At the optB88-vdW//rev-vdW-DF2 level, the CoCl₂* + H* → CoCl* + HCl* step on the (100) surface of CoSi with mixed Co/Si termination (remark: this method puts whole depositions too far uphill) shows a reaction energy (each species adsorbed separately) of 1.39 eV.
According to r²SCAN-D4//ωB97X-D3(BJ), the gas-phase dissociative ionization e⁻ + MoO2ClBr → MoOClBr + O⁺ + 2 e⁻ (remark: not checked against measurements) has a thermochemical threshold energy at 0 K of 20.08 eV.
At the optB88-vdW//r²SCAN+rVV10 level, the reaction O-H* + HfCp2Me2 → O-Hf(C5H5)Me2* + CpH (HfCp2Me2 = bis(cyclopentadienyl)dimethylhafnium) on TiN(111), with a full layer of O in the places of the next N, and H on one O in three (0.93 nm² cell) (remark: not checked against measurements) shows a reaction energy (from the separated reactants to the adsorbed products) of -1.70 eV, a reaction energy (from the separated reactants to the separated products) of -0.93 eV and a desorption energy of the gaseous product of 0.77 eV.
At the GGA-PBEsol level, Al-substituted rutile TiO₂ (8-f.u. supercell, 2 Al_Ti, 1 oxygen vacancy) (lowest-energy configuration found, (101) film epitaxially strained to IrO₂, space group P1, ideal rutile axes, single domain at 0 K and constant strain) (remark: the same calculation in r2SCAN+rVV10 missed its lab check; r2SCAN+rVV10 missed a lab check of how strain shifts anatase's soft mode; undoped rutile TiO2 comes out much too soft) shows a polarization induced by 1 MV/cm (normal to the film, in the softer sense) of 6.11 μC/cm² and an energy density stored at 1 MV/cm (normal to the film, in the softer sense) of 3.04 J/cm³.
According to LAK on r²SCAN geometries, a Ga atom (bonded to 5 O; 2.94 Å from the defect) at an O vacancy holding one H (charge -1; as H on metal; the missing O was bonded to 3 Ga; nearest metals Ga at 1.5 Å, Ga at 1.7 Å, Ga at 2.2 Å, Ga at 2.9 Å and Ga at 3.4 Å) in am-Ga₂O₃ (remark: such values missed their lab check; a learned potential made the glass; metals trap two of the electrons, and in HSE06 such forms are almost never as stable as charge +1; includes a lasting rearrangement of the glass) has a quadrupole coupling C_Q of ⁷¹Ga of 15.8 MHz.
According to rev-vdW-DF2, the decomposition of SiH₃Cl* to SiH₂Cl* + H* over silicon-terminated tetragonal MoSi₂(112) with preadsorbed oxygen (12.1 atoms/nm²) (supercell area of 1.24 nm²) (remark: this method missed its lab check on clean surfaces' barriers; the layer has a lower arrangement that the search missed; the surface itself rearranges; may include a further rebuilding of the surface) has an energy of the transition state relative to the gas-phase reactant of 0.85 eV.
At the r²SCAN+rVV10 level, Ba/W co-doped tetragonal ZrO₂ (P42/nmc) with 6.25% Ba and 6.25% W on the cation sites (zero pressure, one Zr₂₈Ba₂W₂O₆₄ SQS) (remark: not checked against measurements; the tetragonal cell is distorted, and is tetragonal only on average) shows a shortest edge of the pseudocubic cell of 5.141 Å, a middle edge of the pseudocubic cell of 5.166 Å and a longest edge of the pseudocubic cell of 5.246 Å.
At the r²SCAN ΔSCF level, Al on Si's site next to S on O's site in α-quartz SiO2 [P3221] (charge -1, atom: S with 1 Si at 2.03 Å and 1 Al at 2.21 Å, part of the defect) (remark: such values missed their lab check, which had only other elements) shows a core-level S 2p binding-energy shift (relative to S on O's site at charge 0) of -1.79 eV, an initial-state part of the S 2p shift (relative to S on O's site at charge 0) of -1.76 eV and a final-state (screening) part of the S 2p shift (relative to S on O's site at charge 0) of -0.03 eV.
At the r²SCAN+rVV10 level, the band of the Hf-N stretch of N bonded to two C and Hf (mixed with the rock of CH3 bonded to N; 2 modes per cell) at the reacting site after the step O-H* + Hf(NMe2)4 → O-Hf(NMe2)3* + HNMe2 on dimerized Ge(100)-(2×1) slab with one Ge–OH and one Ge–H bond per dimer (all Ge–OH on the same side of the row) (1.3 nm² surface cell) (remark: not checked against measurements; this method's intensities are noisy on Si and Ge, and weak ones by twofold or more; the product may have lower forms) shows an infrared intensity (per cell, field normal to the surface) of 17 km/mol.
At the transition-state theory on HSE06-D3(BJ)//r²SCAN+rVV10 level, the reaction [C4H9O3P]H* + MoCl5 → [C4H9O3P]MoCl4* + HCl at a full inhibitor layer of butylphosphonic acid (bound by BuPO3H2 + OH* → PC4H10O3* + H2O; 5.6 per nm²) on Cu₂O(100) with a bridging OH density of 5.6 nm⁻², as a model of the native oxide on Cu (cell footprint 1.43 nm², gas pressure set to 10 Pa) (remark: not checked against measurements; from a constrained structure, not a true saddle; its electronic state is in doubt; the adsorbed precursor is ionized, so this holds only at about one per cell; with estimated vibrations) shows a Arrhenius activation energy of the reaction from the adsorbed state (400 °C) of 4.75 eV and a log10 of the rate constant of the reaction from the adsorbed state in s⁻¹ (400 °C) of -22.5.
At the rev-vdW-DF2 level, AlCl3F adsorbed on Al/Ir-terminated IrAl(110) (remark: some starts fell apart, so it may be short-lived) shows a net Bader charge on the adsorbate of -0.69 e, a work function change on adsorption (one adsorbate per 1.02 nm²) of 0.20 eV and a highest harmonic wavenumber of the adsorbate of 642 cm-1.
According to transition-state theory with Eckart tunneling on ωB97M-V//ωB97X-D3(BJ), the gas-phase protolysis ScBr3 + HCOOH → Sc(HCOO)Br2 + HBr (remark: this method missed its lab check on rates; in ωB97M-V at 300 °C it's limited by collisions, so only an upper bound; overstated, as the saddle lies below the reactants) has a log10 of the reaction probability per collision (100 °C, high-pressure limit) of 0.0, a log10 of the reaction probability per collision (200 °C, high-pressure limit) of 0.0, a log10 of the reaction probability per collision (300 °C, high-pressure limit) of -0.1 and a log10 of the reaction probability per collision (400 °C, high-pressure limit) of -0.4.
At the ωB97M-V//r²SCAN+rVV10 level, the reaction In(hfac)3* → In vacancy + In(hfac)3(g) at a top In atom (originally bonded to 6 F) on InF3(01-12) (1.17 nm² cell) (remark: not checked against measurements; a state may be metastable; crowded by its periodic images) shows a desorption energy of the etch product of 2.75 eV.
According to RPBE, a 3-atom Ir cluster on Rh(111) (unreacted with the surface) (remark: the same calculation in r2SCAN+rVV10 missed its lab check) has an energy of the heaped or upright form less the flat-lying form of 0.94 eV.
At the LAK ΔSCF on r²SCAN geometries level, the metal atom (of those within 4 Å) whose 1s level changes most at an O vacancy (charge +2) in amorphous Ga-Zn-O with Ga:Zn = 1:2 (remark: not checked against measurements; a learned potential made the glass; some sites include a lasting rearrangement of the glass) shows a scatter (1σ) of the core-level Zn 2p binding-energy shift (over 6 sites where that is Zn) of 0.30 eV.
At the PBE0-D3(BJ)//ωB97X-D3(BJ) level, the gas-phase dissociative ionization e⁻ + IrF5 → IrF4⁺ + F + 2 e⁻ (remark: not checked against measurements; a ground state's spin is unsure) shows a thermochemical threshold energy at 0 K of 13.94 eV.